We ran vdW-DF3-opt1 on the (100) facet of TaAu$_5$ (C2/m) (11.9 Å thick) and found that its density of states within about 0.2 eV of the Fermi level is 0.432 states/eV per atom.
When the (100) facet of YRh$_2$As$_2$ (P4/nmm) (8.3 Å thick) is calculated with r2SCAN+SOC, the density of states within about 0.2 eV of the Fermi level is 0.495 states/eV per atom.
When the (110) facet of Ti$_4$Ru$_5$Sn (P4/mmm) (6.5 Å thick) is calculated with HISS, the density of states within about 0.2 eV of the Fermi level is 0.415 states/eV per atom.
We ran HSE06 on the (100) facet of SrCd$_2$Ge$_2$ (I4/mmm) (8.9 Å thick) and found that its density of states within about 0.2 eV of the Fermi level is 0.325 states/eV per atom.
We ran r2SCAN on the (100) surface of MoIr8 (I4/mmm) (4.1 Å film) and found that its density of states within about 0.2 eV of the Fermi level is 1.082 states/eV per atom.
When the (100) facet of LaRh$_2$SbAs (P4/nmm) (4.4 Å thick) is calculated with PBEsol, the density of states within about 0.2 eV of the Fermi level is 0.539 states/eV per atom.
We ran HSE06 on the (110) surface of AgIn2Sn2 (I4mm) (11.5 Å film) and found that its density of states within about 0.2 eV of the Fermi level is 0.382 states/eV per atom.
We ran PBEsol on CaY$_4$Pt$_5$ (P4/mmm) and found that its density of states within about 0.2 eV of the Fermi level is 0.480 states/eV per atom, its shear modulus (Hill average) is 43.72 GPa, its Young's modulus (Hill average) is 115.3 GPa, its elastic constant C11 is 171.0 GPa, its elastic constant C12 is 72.30 GPa and its elastic constant C13 is 75.39 GPa.